Simulation summary

* Mn3Co4Si [I4/mmm, no. 139], Ge_Si, 1 of 4 replaced: DFT (r2SCAN) energy of substitution 0.86 eV